At the r2SCAN meta-GGA level, sillenite-type Bi12GaO20 shows an elastic shear modulus of 29 GPa and an elastic modulus (E) of 74 GPa.

According to r2SCAN meta-GGA, Cu3Nb2O8 (#2) has an elastic shear modulus of 54 GPa and an elastic modulus (E) of 140 GPa.

At the r2SCAN meta-GGA level, Fe4CoB2P (#140) shows an elastic shear modulus of 99 GPa and an elastic modulus (E) of 254 GPa.

At the r2SCAN meta-GGA level, LuBiO3 (#161) shows an elastic shear modulus of 31 GPa and an elastic modulus (E) of 79 GPa.

At the r²SCAN+rVV10 level, NaTl3Th2Te6 (#12) shows an elastic shear modulus of 16 GPa and an elastic modulus (E) of 41 GPa.

At the r2SCAN meta-GGA level, Ba2GdReO6 (#225) shows an elastic shear modulus of 65 GPa and an elastic modulus (E) of 170 GPa.

At the r²SCAN+D4 level, Ge3As2Te6 (#166) shows an elastic shear modulus of 27 GPa and an elastic modulus (E) of 66 GPa.

At the r²SCAN+rVV10 level, double perovskite LiSr2ReO6 (#87) shows an elastic shear modulus of 43 GPa and an elastic modulus (E) of 114 GPa.

According to r²SCAN+rVV10, AgInSiSe4 (I-4) has an elastic shear modulus of 19 GPa and an elastic modulus (E) of 49 GPa.

At the r2SCAN meta-GGA level, Y4BiSe2 (#63) shows an elastic shear modulus of 28 GPa and an elastic modulus (E) of 74 GPa.

At the r2SCAN meta-GGA level, Zr4Zn2N (Fd-3m) shows an elastic shear modulus of 56 GPa and an elastic modulus (E) of 147 GPa.

According to r2SCAN meta-GGA, Hf5Si3N (#193) has an elastic shear modulus of 121 GPa and an elastic modulus (E) of 295 GPa.

At the r²SCAN+U level, Mg3Nb6O11 (P-3m1) shows an elastic shear modulus of 95 GPa and an elastic modulus (E) of 246 GPa.

According to r²SCAN+rVV10, NbSe2Br2 (P-1) has an elastic shear modulus of 16 GPa and an elastic modulus (E) of 40 GPa.

According to r²SCAN+rVV10, ordered Mg0.5Zn0.5Se (#115) has an elastic shear modulus of 22 GPa and an elastic modulus (E) of 58 GPa.

At the DFT (PBEsol) level, Nb5Sb4 (#87) shows an elastic shear modulus of 61 GPa and an elastic modulus (E) of 155 GPa.